| Compound | Symmetry | Case | Method | Remark | Result |
|---|---|---|---|---|---|
| gaseous SiClBrI⁻ | - | singlet, anion of: bromochloroiodosilyl radical | ωB97X-D3(BJ) | - | zero point energy (ZPE) 0.088 eV |
| amorphous HfO$_{2}$/monolayer MoS$_{2}$ stack | - | O atom (bonded to 3 Hf at 2.00 to 2.30 Å; 3.5 Å from the defect's centre; 6.7 Å into the amorphous HfO2 from the interface) at an O vacancy (charge +2; 6.1 Å into the amorphous HfO2 from the interface) in a stack | PBEsol ΔSCF on HSE06+D3(BJ) geometries | atoms' shifts narrowly missed their lab check; one small model of the interface; includes a wider rearrangement of the stack | E$_{B}$ − ⟨E$_{B}$⟩ for O 1s (average taken inside the amorphous HfO$_{2}$ without the defect) 0.33 eV; O 1s core-level shift in the initial-state approximation, relative to the average for atoms inside the amorphous HfO$_{2}$ in the absence of the defect 0.36 eV; core-hole relaxation contribution to the O 1s chemical shift vs. the defect-free a-HfO$_{2}$ interior average -0.03 eV |
| gaseous CH2SiMe3 | - | name: trimethylsilylmethyl radical | ωB97M-V//ωB97X-D3(BJ) | not checked against measurements | first vertical ionization energy 8.63 eV; adiabatic ionization energy (rearranged cation) 6.34 eV; EA_vert 0.54 eV; anion VDE 1.15 eV |
| ($\bar{1}$11)-oriented monoclinic HfO$_{2}$ after surface hydroxylation (2.3 × 10¹⁴ terminal and 2.3 × 10¹⁴ bridging OH groups/cm²) | - | F atom (in ClF, which has no bond to the surface; bonded to Cl; accepting an H bond from O) of reacted ClF3 (split into ClF2 (on Hf) and F (on Hf)), coverage 0.76 per nm² | PBEsol ΔSCF on r2SCAN+rVV10 geometries | not checked against measurements; other products may be lower; less sure, as electrons probably drifted into a level that the hole pulls down | F 1s core-level shift vs. the mean of the non-equivalent Cl-bonded F sites in gaseous ClF$_{3}$ -2.86 eV |
| gas-phase dissociation IrCp(PMe3) → IrCp + PMe3 | - | - | B2GP-PLYP-D3(BJ)//ωB97X-D3(BJ) | not checked against measurements | BDE at 0 K 3.13 eV |
| silicon-doped wurtzite AlN (6.25% of the cation sites) with 2.08% compensating cation vacancies | - | (0001) film at -2% biaxial strain, one quasi-random Al44Si3N48 cell | r2SCAN+rVV10 | this method missed its lab check | electromechanical coupling coefficient k_t² 3.9 % |
| indium gallium zinc oxide (ZnInGaO$_{4}$) | R3m | ordered model | DFT (r2SCAN) | - | phonon f$_{max}$ 20.3 THz; angle-averaged slow transverse acoustic (STA) wave speed 3.05 km/s; angle-averaged fast transverse acoustic (FTA) wave speed 3.38 km/s; orientation-averaged P-wave velocity V$_{P}$ 6.44 km/s |
| gas-phase dissociative electron attachment e⁻ + SnH3(OiPr) → SnH2(OiPr) + H⁻ | - | - | ωB97M-V//ωB97X-D3(BJ) | not checked against measurements | thermochemical onset at 0 K 2.35 eV |
| silicon (Si) | - | Ta$_\text{Si}$, charge 0, spin 1/2, about D2d symmetry, nucleus: Ta with 4 Si at 2.51 Å, part of the defect and with the most spin | hybrid DFT (HSE06) | transition-metal guests' couplings missed their lab check; the orbital term is left out, and may be large; the isotropic part lacks core polarization; in a test radical the isotropic part was over 25% off the all-electron value | ¹⁸¹Ta anisotropic hyperfine parameter b (A∥ = a + 2b) -42.8 MHz |
| the reaction CCCCHO* → CCCCO* + H* on Ru(10-11) | - | - | harmonic transition-state theory on r2SCAN+rVV10//rev-vdW-DF2 | the same calculation in rev-vdW-DF2 missed its lab check on barriers | base-10 logarithm of the forward reaction rate constant in s⁻¹ at 200 °C 5.9; base-10 logarithm of the forward reaction rate constant in s⁻¹ at 300 °C 7.3; base-10 logarithm of the forward reaction rate constant in s⁻¹ at 400 °C 8.2; log10 k$_{b}$ (s⁻¹ per site, unit coverages) at 300 °C 6.4 |
| bulk MgCl2 | R-3m | etch reaction MgCl2(s) + DME(g) → MgCl2(DME)(g) (DME = 1,2-dimethoxyethane) | ωB97M-V//r2SCAN+rVV10 | only r2SCAN+rVV10 has a lab check's verdict | total reaction energy per atom removed 0.82 eV |
| bare α-Al2O3(0001) | - | ligand transfer O* + MoF6 → O-MoF5* + F*, which hands F to a top Al atom (originally bonded to 3 O), 1.37 nm² cell | rev-vdW-DF2//r2SCAN+rVV10 | not checked against measurements | energy of adsorption before the reaction step (negative if bound) -2.04 eV |
| amorphous oxide with a metal composition of In:Ga:Zn = 2:1:2 | - | Zn atom (bonded to 3 O and 1 H; to 4 O without the defect; 1.71 Å from the defect) at an O vacancy holding one H (charge +1; as H on metal; the missing O was bonded to 1 In, 1 Ga and 2 Zn; nearest metals Zn at 2.0 Å, Zn at 2.0 Å, Ga at 2.2 Å, In at 2.9 Å and Zn at 3.1 Å) | LAK on r2SCAN geometries | such values missed their lab check; a learned potential made the glass; includes a lasting rearrangement of the glass | ⁶⁷Zn NQCC (C_Q) -10.5 MHz |
| the gas-phase dissociative electron attachment e⁻ + nPrCOOH → CH3CH2CHC(O)OH⁻ + H | - | parent molecule: butyric acid | PBE0-D3(BJ)//ωB97X-D3(BJ) | not checked against measurements | thermochemical onset at 0 K 2.32 eV |
| klockmannite copper monoselenide | - | r2SCAN structure | LAK + Boltzmann transport with a constant mean free path | the same calculation in r2SCAN missed its lab check; so anisotropic that a polycrystal's value can lie far from the mean | normal Hall coefficient at 295 K (low field along a, negative for n-type conduction) 4.73 ×10⁻¹⁰ m³/C; low-field ordinary R$_{H}$ (295 K, H ∥ c) 7.79 ×10⁻¹⁰ m³/C; ordinary R$_{H}$ at 295 K (low-field limit, directional average, negative if electron-like) 5.75 ×10⁻¹⁰ m³/C |
| unsupported w-ZnO(10$\bar{1}$0) film (P6_3mc, 6 cation layers) | - | 2×1 cell, with 2 NH3 taken up on each face per 34 Å² cell | r2SCAN+rVV10 | not checked against measurements | surface formation energy (mean of both faces, relative to the crystal and free NH3 at 0 K) 0.2 J/m2; E − E(bulk P63mc wurtzite + free NH$_{3}$) at 0 K 29.5 meV per cation; ΔE$_{ads}$ per NH$_{3}$ vs. the bare slab (exothermic if negative) -1.178 eV |
| Ag atom dissolved interstitially in amorphous As$_{2}$Se$_{3}$ | - | charge -1, mean over cells' lowest sites | DFT (r2SCAN) | this method missed its lab check; a learned potential made the glass; the guest binds to a flaw of the glass in some cells | shortest interatomic distance from Ag 2.55 angstrom |
| monoclinic zirconium dioxide | - | F$_\text{O}$-H$_\text{i}$, charge +1, spin 1/2, on the O site with 3 Zr at a mean 2.09 Å, about C1 symmetry, nucleus: O with 4 Zr at 2.17 to 2.25 Å, 2.21 Å from the atom with the most spin | r2SCAN on HSE06 geometries | this charge is never the stable one | ¹⁷O quadrupole coupling constant -0.81 MHz; N↑ − N↓ in the atom's Voronoi cell 0.039 electrons |
| Ti atom dissolved interstitially in amorphous WN | - | relaxed from the largest voids, mean over sites | DFT (r2SCAN) | this method missed its lab check; a learned potential made the glass; single hops understate the barrier to diffusion | migration barrier of the lowest-energy single hop, relative to its starting site 1.48 eV; solution energy at the saddle point of the lowest-barrier hop, relative to bulk Ti -0.86 eV |
| tetragonal P42/nmc ZrO$_{2}$ with Zn substituting 3.12% of the cation sites and charge-compensating vacancies on 1.56% of the O sites | - | clamped to the polar phase's (111) plane at 0% biaxial strain, in its own lowest orientation, one quasi-random Zr31ZnO63 cell | r2SCAN+rVV10 | not checked against measurements | calculated bandgap (counting any defect levels) 4.4 eV |
| monoclinic HfO2(001) on amorphous SiO2 | - | Hf atom (bonded to 2 H at 1.92 to 2.00 Å and 6 O at 2.09 to 2.57 Å; bonded to the added H; 1.3 Å into the monoclinic HfO2 from the interface) at an O vacancy with added 2 H (charge -2; 1.2 Å into the monoclinic HfO2 from the interface) in a stack | hybrid DFT (HSE06) | one small model of the interface | IAO atomic charge of hafnium in the electronic ground state 1.13 e |
| reaction MoO2Cl2(g) + 5 SiH3N(CH3)2(g) → MoSi2(s) + 5 CH3NCH2(g) + SiCl2(g) + 2 SiO(g) + 10 H2(g) | - | - | rev-vdW-DF2 | this method missed its lab check, putting depositions too far uphill | reaction energy without zero-point or thermal corrections 8.54 eV; reaction free energy ΔG(T = 200 °C, p$_{i}$ = 1 bar for each gas) 0.04 eV; reaction free energy ΔG(T = 300 °C, p$_{i}$ = 1 bar for each gas) -1.46 eV; reaction free energy ΔG(T = 400 °C, p$_{i}$ = 1 bar for each gas) -2.98 eV |
| aqueous equilibrium [Sb(OH)4]⁻ + C4H6O6 ⇌ [Sb(C4H3O6)(OH)]⁻ + 3 H2O | - | ligand, in any protonation state: L-tartrate | ωB97M-V/SMD//B3LYP-D4 with no outer waters | not checked against measurements, and ωB97M-V/SMD's mean absolute error on binding constants is 8.1 log units | log K at 25 °C 16.0; standard Gibbs free energy of reaction at 25 °C -91.2 kJ mol⁻¹ |
| rearranged form of bare C54-TiSi2(001), after adsorbing 7.7 Cl per nm² | - | removal of one surface atom as TiCl(g), 1.57 nm² cell | rev-vdW-DF2//r2SCAN+rVV10 | not checked against measurements; a rebuilt layer, which a real surface needn't reach; an upper bound | energy cost of removal at the easiest site found, with any ligands abstracted from the surface 6.26 eV |